[HSE06@PBE] ordered MoS0.25Se0.25Te1.5 [Pm], [010] axis strained uniaxially by -0.5%: calculated band gap E_g = 0.94 eV
[DFT (PBEsol)] BaSrZr2O6 [Imm2]: ΔE_f = -3.52 eV per atom
[PET-MAD-S 1.6 (machine-learned potential)] ordered Si0.5Ge0.5 [P-3m1]: bulk modulus B = 77 GPa
[DFT (PBE)] Fe3Co2Pd [P4/mmm], on the lattice of Fe3Co2Ni: DOS near E_F (about ±0.2 eV) = 0.965 states/eV per atom, DOS spin polarization near E_F = -73.57 %, largest single-site spin moment (m_max) = 2.748 Bohr magnetons
[vdW-DF-cx] baddeleyite-type HfO2, +3% isotropic strain within the (001) plane (remark: doubtful): harmonic average of the effective mass of holes over crystal directions = 2.422 mₑ
[SevenNet-0 (machine-learned potential)] Al6P5As [R3]: shear modulus (VRH average) = 33.46 GPa, Hill Young's modulus E_H = 88.82 GPa, C11 = 132.3 GPa, C12 = 67.27 GPa, C13 = 56.56 GPa, C33 = 146.0 GPa
[PBEsol0] cubic SrTiO3: calculated band gap E_g = 4.01 eV; vs expt.: band gap = 3.2 eV (bulk)
[DFT (r2SCAN)] zinc-blende HgO: ΔE_f = -0.23 eV per atom; vs expt.: HgO (Pnma): formation enthalpy = -21.62 kcal/mol (yellow form)
[PET-MAD-S 1.6 (machine-learned potential)] CsY2CAs [P4mm], -0.5% biaxial strain in the (001) plane: V/N = 34.6 Å3/atom
[DFT (PBEsol)] ordered Sc0.6Al0.4N [R-3m]: ΔE_f = -1.74 eV per atom
[GLLB-SC] ordered CdS0.875Se0.125 [P3m1], [1-100] axis strained uniaxially by +4.5%: calculated direct gap E_g,dir = 1.704 eV
[DFT (PBE)] Co4B3 [C2/c]: total magnetic moment per atom = 0.17 μ_B/atom